As-on-In defect near the interface of HfO2 on an In-terminated InAs(001) substrate, 3.5 Å into the InAs from interface 2, the lower cation-terminated (001) face of InAs against HfO2, at a site bonded to 4 As
functional: DFT-HSE06
remark: one site in one model; shallow levels aren't counted
stable charge state for EF from EV to EC in InAs: 2 e